DFT results

When a hexagonal WScSi(21-31) slab [P-62m, no. 189] is calculated with DFT-LDA, the specific surface energy is 2.41 J/m^2. We ran r2SCAN meta-GGA on the (101) surface of BiTh2N2 [I4/mmm] and found that its specific surface energy is 0.93 J/m^2. When a rhombohedral WSrBa2O6(11-20) slab [R-3, no. 148] is calculated with r2SCAN meta-GGA, the specific surface energy is 0.97 J/m^2. When a rhombohedral Ba2NF(0001) slab [R-3m, no. 166] is calculated with r2SCAN meta-GGA, the specific surface energy is 0.41 J/m^2.